{"formula": "Ti2SeS", "sg": "Imm2", "case": "under biaxial strain of -1.5% in the (100) plane", "xc": "DFT (LDA)", "average electron speed at the Fermi level [10⁵ m/s]": 2.491, "energy relative to the unstrained structure [meV per atom]": 6.749, "⟨σ_∥⟩ (tension positive) [GPa]": -4.815}